## the aqueous reaction H3PO4 + H8O13Si8 (SMILES O[Si]12O[SiH]3O[SiH]4O[SiH]5O[SiH](O3)O[SiH](O[SiH](O5)O[SiH](O4)O1)O2) → H2O + H9O16PSi8 (SMILES O=P(O)(O)O[Si]12O[SiH]3O[SiH]4O[SiH]5O[SiH](O3)O[SiH](O[SiH](O5)O[SiH](O4)O1)O2), undissociated molecules at 1 mol/L in pure water, no explicit solvent
LC-ωPBE-D3(BJ)/SMD//B3LYP-D4 results
remark: checked against only a few measurements
free-energy change ΔG from reactants to products at 25 °C: 11.0 kJ mol⁻¹

## Ru diffusion along the coincidence interface of Cu(111) with Ti-terminated TiN(111), matched at 4:3 surface cells, rotated by 30°, TiN strained by -2.4% and -2.4%
RPBE results
remark: the same calculation in r2SCAN missed its lab check; an idealized interface
diffusion barrier of the Ru_CuV_Cu pair along [-101]: 0.67 eV
diffusion barrier of the Ru_CuV_Cu pair along [1-21]: 0.67 eV

## unmodified TiN (100) surface, ordered monolayer of the carboxylic acid C19H38O2 (R-COOH → RCOO* + ½ H2, R = octadecyl), 4.48 molecules/nm², 2 per cell
rev-vdW-DF2 results
remark: this kind of calculation missed its lab check; such changes were mostly too negative
work function change upon coating: 0.08 eV

## w-AlN, complex of a N vacancy and a Ga substitutional on Al, spin-polarized, total moment 0 μB at charge state +3 and 1 μB at charge state +2
DD-r2SCAN results
remark: such values missed their lab check
vertical emission energy for radiative capture of an electron by the defect in charge state +3: 4.15 eV
E$_{opt}$ (vertical), electron photoionization to the conduction band from charge +2: 6.49 eV
E$_{em}$^vert (h⁺ capture, initial q = +2): 0.15 eV
vertical absorption energy for exciting a valence band electron to the defect at charge +3: 2.50 eV

## adsorbed Pd monomer on ML 1T-SnS$_{2}$
r2SCAN+rVV10 results
remark: this method missed its lab check on barriers
hopping barrier along the easiest diffusion direction: 0.946 eV

## alpha-Al$_{2}$O$_{3}$ in R-3c, complex of an Al vacancy and a Hf substitutional on Al, charge +1, spin 3/2, about C1 symmetry, nucleus: O with 4 Al at 1.85 to 2.09 Å, 2.31 Å from the atom with the most spin
r2SCAN on HSE06 geometries results
remark: the ground state is unsure
¹⁷O C$_{Q}$: 3.37 MHz
site spin magnetisation (Voronoi-cell integration): 0.144 electrons

## 4H-SiC in P63mc, vacancy of Si next to interstitial F, on the quasi-cubic site of Si, net spin 1 μB at charge -2 and 0 μB at charge -3
DD-r2SCAN results
remark: such barriers missed their lab check, and real ones can be far lower
classical thermal barrier for electron capture from the 1D configuration-coordinate model, starting charge state -2: 0.00 eV
Marcus barrier for electron capture in charge state -2: 0.00 eV

## excess helium atom in a-Ta$_{36}$Si$_{14}$N$_{50}$, in one cell, at the most stable site, with nearby atoms N 2.28, N 2.34, N 2.46, Ta 2.74, Ta 3.01, Ta 3.28, Ta 3.39 Å away, without zero-point energy
RPBE on rescaled r2SCAN geometries results
remark: not checked against measurements; a learned potential made the glass
E$_{sol}$ per atom at the most stable site, He gas reference: 0.80 eV

## freestanding (001)-oriented Hf$_{0.5}$Zr$_{0.5}$O$_{2}$ thin film 6 cation layers thick, cut from the ferroelectric orthorhombic Pca2_1 phase, polarization parallel to c, Hf and Zr on alternate planes, 1×2 cell, 2 × (OH⁻ added at the polarization's positive face, H⁺ added at its negative face), 1 Zn substituting Hf and 1 O vacancy per 53 Å² cell, dopants in the outermost cation layer at the polarization's positive face
r2SCAN on r2SCAN+rVV10 geometries results
remark: not checked against measurements; the doped film is only metastable
dissolution energy of wurtzite ZnO in the host, releasing monoclinic HfO$_{2}$: 0.320 eV per Zn

## alpha-quartz GeO$_{2}$ in P3$_{1}$21, complex of a Si substitutional on Ge and an Al substitutional on Ge, charge +1, spin 1, about C1 symmetry, nucleus: Ge with 4 O at 1.71 to 1.86 Å, 1.86 Å from the atom with the most spin
DD-PBE0 on HSE06 geometries results
remark: the isotropic part lacks core polarization
isotropic ⁷³Ge hyperfine constant: 5.70 MHz
anisotropic ⁷³Ge hyperfine coupling constant b (A∥ = a + 2b): 0.20 MHz

## NH$_{3}$-assisted W-O hydrolysis step in aqueous etching of WO$_{3}$ (modeled by the WO$_{2}$(OH)-OWO$_{2}$OH cluster), microsolvated by 3 additional H2O, c(etchant) = 1 mol/L, bond hydrolysis
PBE0-D3(BJ)/SMD//B3LYP-D4 results
remark: this method missed its lab check; includes the metal's uptake of water; the metal may hold too few waters; forms with a further bridge, which can be much lower, were left out
ΔG of the product complex vs. separated reactants (25 °C): -53.1 kJ mol⁻¹

## interstitial Si near the interface of HfO2/SiO2 on Si(001), 2.6 Å into the amorphous SiO2 from interface 1, the upper (001) face of Si against SiO2, bonded to 2 O at charge +2, bonded to 1 O + 2 Si at charge -2
TASK results
remark: one site in one model; one charge is only metastable; its depth differs with its charge; the same calculation in HSE06 missed its lab check
energy of the +2/+1 charge transition level above the valence-band maximum of silicon: -0.47 eV

## zincite (ZnO), P substitutional on O, spin-polarized, total moment 1 μB at charge state +4 and 0 μB at charge state +3
HISS results
remark: it has rearranged away from the named sites; one charge is never the lowest (negative U); the same atoms are lower as another defect; an unsure charge correction; one vibration describes it poorly; such barriers missed their lab check, and real ones can be far lower
Marcus barrier for electron capture in charge state +4: 0.15 eV
classical hole capture barrier at charge +3 from the configuration coordinate diagram: 0.00 eV
ΔE$_{b}$ for h⁺ capture (Marcus), initial charge state +3: 0.00 eV

## amorphous Si2N2O with 1.7 NH2, 3.4 OH and 3.4 NH per nm², etch step (*NH)2(*O)Si(OH) + HF(g) + NH3(g) → (*NH)2SiF(OH) + *OH + NH3(g) (HF breaking the Si-O back bond, with NH3 as the proton's relay), at the Si that starts bonded to O at 1.62, O at 1.66, N at 1.70 and N at 1.73 Å, whose 1.66 Å bond breaks, 1.18 nm² cell
rev-vdW-DF2//r2SCAN+rVV10 results
remark: not checked against measurements; a proton is already shared or passed in the adsorbed state; one patch of a glass that a learned potential made; one site of one small amorphous model; the surface is metastable, as it has a lower form
combined adsorption energy E$_{ads}$ of both molecules in the pre-reaction complex (negative if favourable): -1.79 eV

## a-SiO$_{2}$ (4.1 OH/nm²), C atom (in C2H8NOSi; bonded to 3 H and N; one of 2 alike) of the adsorbed product of the step O-SiH(NMe2)2* + H2O → O-SiH(NMe2)(OH)* + HNMe2 (earlier: SiH(NMe2)3 binds at O-H and loses NMe2 as HNMe2), adsorbed at an areal density of 0.69/nm²
HSE06 ΔSCF on r2SCAN+rVV10 geometries results
remark: not checked against measurements; one small patch, and a learned potential made the glass; the surface is metastable, as it has a lower form; the product may have lower forms
shift in carbon 1s binding energy from that of carbon bonded to 3 H and N in tris(dimethylamino)silane vapour: 0.21 eV

## C in Fd-3m, Al on C's site next to a vacancy of C, net spin 1 μB at charge 0 and 2 μB at charge -1
DD-r2SCAN results
remark: such values missed their lab check
free-to-bound emission linewidth at 0 K (electron capture in charge state 0): 0.13 eV
emission linewidth at 0 K for hole capture by the -1 charge state: 0.21 eV

## bare Cu(100), surface Cu atom (bonded to 8 Cu, and to C of the adsorbate; 0.1 Å above the adsorbate-free surface's top heavy atom; one of 2 alike) beside intact adsorbed aniline, coverage 0.99 per nm²
r2SCAN ΔSCF on r2SCAN+rVV10 geometries results
remark: its lab check passed, but had no case like this
Cu 2p3/2 core-level binding energy (CLBE, Fermi-level reference, aligned to one measured peak): 932.65 eV
E$_{B}$(Cu 2p3/2) − E$_{B}$(substrate Cu 2p3/2): -0.15 eV
initial-state Cu 2p3/2 chemical shift referenced to the substrate signal: -0.36 eV
final-state contribution to the Cu 2p3/2 core-level shift relative to the substrate peak: 0.21 eV

## β-Ga$_{2}$O$_{3}$, Fe substitutional on Ga, charge -1, spin 2, on the Ga site with 6 O at a mean 2.00 Å, about Cs symmetry, nucleus: Ga with 6 O at 1.89 to 2.11 Å, 3.04 Å from the atom with the most spin, mean of 2 alike
PBEsol on HSE06 geometries results
⁶⁹Ga nuclear quadrupole coupling eQV_zz/h: -6.76 MHz
site spin magnetisation (Voronoi-cell integration): -0.005 electrons

## MoSi$_{2}$ in I4/mmm, V_Mo–S complex, S coordinated by 5 Si
r2SCAN+rVV10 on rescaled r2SCAN geometries results
remark: not checked against measurements
interstitial S–vacancy binding energy without zero-point correction (positive = attractive): 4.85 eV
S–vacancy binding energy (relative to interstitial S, positive for attraction, with r2SCAN ZPE correction): 4.88 eV

## a-In–Ga–Zn–O with cation ratio In:Ga:Zn = 1:4:1, O atom (bonded to 1 In and 3 Ga; to 3 Ga without the defect; 3.43 Å from the defect) at interstitial H (charge +1; as a hydroxyl; nearest metals Zn at 2.5 Å, Ga at 2.6 Å, In at 2.6 Å, Ga at 2.8 Å and Ga at 2.8 Å)
r2SCAN results
remark: such values missed their lab check; a learned potential made the glass; includes a lasting rearrangement of the glass
¹⁷O quadrupole coupling constant (C_Q): 3.38 MHz
EFG tensor asymmetry: 0.41

## surface reaction of adsorbed SiH$_{4}$ with adsorbed Cl, giving adsorbed SiH$_{3}$ and HCl, on Si-terminated C54-TiSi$_{2}$(111) carrying 10.3 pre-adsorbed Cl per nm², slab area 1.36 × 10⁻¹⁴ cm² per cell
harmonic transition-state theory on RPBE//rev-vdW-DF2 results
remark: the surface itself rearranges; the layer rearranges into a lower form than its reference; the layer has a lower arrangement that the search missed; the layer rearranges into a higher form than its reference, and a lower one may exist; may include a further rebuilding of the surface; a lower path may have been missed; only an estimate, as no saddle converged
log10 of the forward reaction rate per site in s⁻¹ at unit coverages and 200 °C: -17.0
log10 of the forward reaction rate per site in s⁻¹ at unit coverages and 300 °C: -12.2
log10 of the forward reaction rate per site in s⁻¹ at unit coverages and 400 °C: -8.9

## TaN(100) (cubic, clean, distorted), surface Ta atom (bonded to 5 N, and to C of the adsorbate; 0.6 Å below the adsorbate-free surface's top heavy atom) beside intact adsorbed CF3COOH, adsorbed at an areal density of 0.65/nm²
r2SCAN on r2SCAN+rVV10 geometries results
remark: the thin slab distorts; the surface is metastable, as it has a lower form
ground-state q$_{Bader}$(Ta): 1.83 e
Q$_{Bader}$ of Ta (final state, incl. core-hole charge): 1.32 e

## a-In–Ga–Zn–O with cation ratio In:Ga:Zn = 2:1:3, Ga atom (bonded to 4 O at 1.83 to 1.87 Å) (the lower in coupling of 2 such), quenched structure 4, no defects
r2SCAN with semicore states results
remark: such values missed their lab check; a learned potential made the glass
⁷¹Ga quadrupolar coupling constant C_Q: 5.8 MHz

## TiB$_{2}$ in P6/mmm, vacancy-mediated Mn diffusion, substituting for Ti, as a complex with a vacant Ti site
optB86b-vdW on r2SCAN geometries results
m_Mn at the TS: 1.73 Bohr magnetons